Crystal, Case, Functional, Remark, Result
perovskite-type BaZrO3, "SG I4/mcm, σij = 0", DFT-PBEsol, not checked against measurements; its symmetry isn't settled, "lowest zone-center optical phonon (20-atom cell, no LO-TO splitting) 18 cm-1; highest zone-center optical phonon (20-atom cell, no LO-TO splitting) 788 cm-1"
gas-phase reaction Cu(NEt2) → Cu(NHEt) + C2H4, -, transition-state theory on ωB97M(2)//PBE0-D3(BJ), not checked against measurements; the program warned about an electronic state, log10 of the high-pressure rate constant in s⁻¹ (200 °C) -12.7; log10 of the high-pressure rate constant in s⁻¹ (300 °C) -8.1; log10 of the high-pressure rate constant in s⁻¹ (400 °C) -4.9
a-InGaO (In:Ga = 1:1), "O atom (bonded to 1 In and 2 Ga at 1.86 to 2.19 Å), no defects, quench #1", HSE06 on r2SCAN geometries, such values missed their lab check; a learned potential made the glass, quadrupole coupling C_Q of ¹⁷O 5.38 MHz
a-InZnO (In:Zn = 1:3), "O atom (neighbours Zn at 1.88 Å (which has 4 O), Zn at 2.07 Å (5 O), Zn at 2.14 Å (4 O), In at 2.22 Å (5 O)), non-defective cell, melt-quench realization 1, spectrum broadened by 1 eV, photon energies calibrated using the experimental ZnO peak", LAK with a full core hole on r2SCAN geometries, such values missed their lab check; a learned potential made the glass, onset of the O K-edge absorption (where the cross-section reaches 0.25 Mb) 531.21 eV; centroid of the O K-edge absorption (over 528 to 548 eV) 538.32 eV; peak energy of the O K-edge absorption (1st of 3 peaks) 533.4 eV; peak energy of the O K-edge absorption (2nd of 3 peaks) 536.1 eV; peak energy of the O K-edge absorption (3rd of 3 peaks) 541.0 eV